Simulation summary

MgCl₂(10-14), reaction Mg(THF)* + 2 Cl* → Mg vacancy + MgCl2(THF)(g) at a top Mg atom (originally bonded to 5 Cl), 1.56 nm^2 surface supercell by RPBE//r2SCAN+rVV10 (remark: not checked against measurements) → etch product desorption energy 1.51 eV
a-InGaZnO (In:Ga:Zn = 3:1:2), O atom (bonded to 2 In and 1 Zn; to 2 In and 2 Zn without the defect; 3.11 Å from the defect) at an O vacancy (charge 0; the missing O was bonded to 2 In and 1 Ga; nearest metals In at 1.5 Å, In at 1.6 Å, Ga at 2.9 Å, Ga at 3.1 Å and In at 3.4 Å) by DFT-r2SCAN (remark: such values missed their lab check; a learned potential made the glass; it may ionize in a larger cell; includes a lasting rearrangement of the glass) → ¹⁷O NMR quadrupolar coupling parameter C_Q 4.72 MHz, η (EFG) 0.50
Ag(100) slab, initially bare, with Br surface coverage of 18.1 atoms per square nanometre, reaction 1/2 Br2(g) → Br(surface), 1.33 nm^2 surface supercell by RPBE//r2SCAN+rVV10 (remark: r2SCAN+rVV10 missed its lab check; a rebuilt layer, which a real surface needn't reach) → coverage-averaged reaction energy, 0 → this coverage -0.84 eV, average reaction energy from 12.0 per nm² to this coverage -0.85 eV
amorphous Si2N2O with 1.7 NH2, 3.4 OH and 3.4 NH per nm², reaction NH2* + H2O2 → OOH* + NH3 (surface group's replacement), 1.18 nm² cell by rev-vdW-DF2//r2SCAN+rVV10 (remark: not checked against measurements; its edge-sharing tetrahedra may be unusually reactive; one patch of a glass that a learned potential made) → reaction energy ΔE, separated reactants → separated products -0.46 eV, E(adsorbed products) − E(separated reactants), before desorption -0.86 eV, desorption energy of the gaseous product 0.40 eV
β-Si₃N₄(0001) with surface densities of 6.0 nm⁻² for NH₂ and 6.0 nm⁻² for NH, band of the umbrella of CH3 bonded to N (3 modes per cell) at the reacting site after the step N-H* + Hf(NEtMe)4 → N-Hf(NEtMe)3* + HNEtMe, supercell cross-section 1.5 nm² by r2SCAN+rVV10 (remark: such values missed their lab check in r2SCAN+rVV10; the product may have lower forms) → harmonic wave number of the lowest-energy mode in the band 1428 cm^-1, harmonic wavenumber of the highest mode in the band 1435 cm^-1
reduced-density amorphous InGaZnO₄ (ρ = 4.75 g cm⁻³), O atom (bonded to 2 Ga and 1 Zn; 3.25 Å from the defect) at an O vacancy (charge 0; the missing O was bonded to 1 In and 2 Ga; nearest metals In at 1.6 Å, Ga at 1.6 Å, Ga at 2.5 Å, Ga at 3.3 Å and Ga at 3.6 Å) by LAK on r2SCAN geometries (remark: such values missed their lab check; a learned potential made the glass; includes a lasting rearrangement of the glass) → ¹⁷O NMR quadrupolar coupling parameter C_Q 4.47 MHz
a-SiO₂ with an OH site density of 4.1 sites/nm², reaction O-[C2H6ClSi]* + Ru(EtCp)2 → O-Ru(EtCp)* + [C2H6ClSi]EtCp (Ru(EtCp)2 = bis(ethylcyclopentadienyl)ruthenium) at a full inhibitor layer of dichlorodimethylsilane (bound by SiMe2Cl2 + H* → SiC2H6Cl* + HCl; 2.8 per nm²), 10 Pa gas pressure, 1.45 nm² cell by transition-state theory on rev-vdW-DF2//r2SCAN+rVV10 (remark: not checked against measurements; from a constrained structure, not a true saddle; one patch of a glass that a learned potential made; the slab has a lower form; with estimated vibrations) → log k (base 10, k in s⁻¹) for the surface reaction from the adsorbed state at 250 °C -36.4
[Co(C₁₀H₁₂N₂O₈)(H₂O)]²⁻(aq), capped trigonal prismatic, quartet, ligand bound by 2 amine N and 4 carboxyl O; ligand, in any protonation state: ethylenediaminetetraacetate by B3LYP-D4/C-PCM with no outer waters → harmonic wavenumber of the highest-frequency mode 3824 cm^-1
*MoI₂ + *H → *MoI + *HI on MoSi₂(10-11) (hexagonal, Si-terminated) by optB88-vdW//rev-vdW-DF2 (remark: this method puts whole depositions too far uphill) → ΔE of reaction with adsorbates at infinite separation 1.39 eV
LiMg₂Ga (Fm-3m), structure optimized with r2SCAN by r2SCAN with spin–orbit coupling + Boltzmann transport with a constant mean free path (remark: the same calculation in r2SCAN missed its lab check) → 1/(e·abs(mean RH)) at 295 K 5.77 ×10²² cm⁻³, Hall mobility per nanometre of carrier mean free path (T = 295 K) 0.447 cm2/V·s
gaseous CF3NO, name: trifluoronitrosomethane by B2GP-PLYP-D3(BJ)//ωB97X-D3(BJ) → vertical ionization potential 10.95 eV, IP_ad 9.85 eV, adiabatic EA 1.80 eV
In-Zn-O in the amorphous phase (In:Zn at. ratio 1:3), O atom (bonded to 1 In and 3 Zn; 2.54 Å from the defect) at interstitial H (charge -1; as a hydroxyl; nearest metals Zn at 2.2 Å, Zn at 2.3 Å, Zn at 2.4 Å, Zn at 2.6 Å and In at 2.8 Å) by DFT-r2SCAN (remark: such values missed their lab check; a learned potential made the glass; it may ionize in a larger cell; metals trap two of the electrons, and in HSE06 such forms are almost never as stable as charge +1) → ¹⁷O NMR quadrupolar coupling parameter C_Q 2.73 MHz, η (EFG) 0.80